Calculated properties

r²SCAN gives C(i) diffusion in zircon-type HfSiO4 (net charge +4) (remark: this method missed its lab check) a barrier height for migration in the [0 0 1] direction of 2.10 eV.
r²SCAN+U predicts that the Cs2CrH4F10(001) surface (space group P2_1/c) (terminated by a half-occupied layer of F, with H, a half-occupied layer of F and Cs beneath) has an energy of filled surface states above the top of the valence band of 0.33 eV and an average surface stress (fxx + fyy)/2 (positive in tension) of 0.2 N/m.
r²SCAN predicts that the VAu2(110) surface (space group Immm) (VAu2-terminated, with VAu2 beneath) has a workfunction of 4.61 eV.
r²SCAN predicts that the Sr2AuAl7(001) surface (space group P4mm) (Al-terminated, with 2 Al and Au beneath) has a workfunction of 3.87 eV.